DFT results

compound	space group	case	functional	band gap by PBEsol+U+V [eV]	measured
Co2P2O7	C2/m	-	PBEsol+U+V (U and V by linear response)	4.90	-
KCoO2	I-42d	element: Co	PBEsol+U+V (U and V by linear response)	2.76	-
Al2VO4	Imma	element: V	PBEsol+U+V (U and V by linear response)	2.84	-
Na3Li4Cu2Cl11	P-1	element: Cu	PBEsol+U+V (U and V by linear response)	1.59	-
Cs2WCl6	I4/mmm	element: W	PBEsol+U+V (U and V by linear response)	0.84	-
MnWI5	Ama2	element: W	PBEsol+U+V (U and V by linear response)	2.39	-
alpha-Cr2O3	-	element: Cr	PBEsol+U+V (U and V by linear response)	4.16	band gap 3.3 eV (crystalline)
Mg5CoO6	C2/m	element: Co	PBEsol+U+V (U and V by linear response)	4.13	-
FeH2B2O5	Cm	-	PBEsol+U+V (U and V by linear response)	4.85	-
Cs4Ni3F12	P2/m	element: Ni	PBEsol+U+V (U and V by linear response)	2.72	-
Cs2CoO3	C2/m	element: Co	PBEsol+U+V (U and V by linear response)	2.32	-
Na2WTcO6	P2_1/m	element: Tc	PBEsol+U+V (U and V by linear response)	1.57	-